DFT results

Within ωB97M-V//PBE0-D3(BJ), the gas-phase reaction NbF5 + H2 → NbHF4 + HF (remark: not checked against measurements; the saddle lies below the separated products) is found to have a ΔH^‡ at 298 K for one step, referenced to isolated reactants of 150.1 kJ/mol, a one-step free-energy barrier at T = 298 K and p = 1 bar, measured from the isolated reactants of 183 kJ/mol, a one-step free-energy barrier at T = 500 K and p = 1 bar, measured from the isolated reactants of 206 kJ/mol and a one-step free-energy barrier at T = 700 K and p = 1 bar, measured from the isolated reactants of 230 kJ/mol.

Within ωB97M-V//ωB97X-D3(BJ), the gas-phase formation of GaClF₂ and SiH₂ClF from GaF₃ and SiH₂Cl₂ via ligand exchange (remark: not checked against measurements) is found to have an activation enthalpy ΔH‡ at 298 K for the singlet pathway from isolated reactants of -35.4 kJ/mol.